First-principles data

Crystal	Space group	Functional	Result
C17H16ClNO	P2_1	r2SCAN+rVV10	electron effective mass me* along the b direction 2.0 m0; electron effective mass along [100] 10 m0
Y2BiSb	I4_1/amd	r2SCAN+rVV10	elastic shear modulus 39.0 GPa; tensile modulus 96.9 GPa; Poisson's ratio ν 0.24; density ρ 6.96 g/cm³; bulk modulus B 63.0 GPa; universal elastic anisotropy index 1.1
Cs4Au2BiP	Amm2	r2SCAN+rVV10	minimum gold–phosphorus bond distance d_min 2.38 Å; minimum gold–bismuth bond distance d_min 2.76 Å; minimum cesium–gold bond distance d_min 3.57 Å; minimum cesium–phosphorus bond distance d_min 3.69 Å
Ba3Pt2ScO9	P-3m1	r²SCAN	principal component of the electric field gradient at the scandium site 0.16 ×10²¹ V/m²; scandium electric field gradient (EFG) asymmetry parameter 0.00; unsigned quadrupole coupling constant (QCC) of Sc 0.832 MHz; position of the highest-frequency peak in the scandium NQR spectrum 0.178 MHz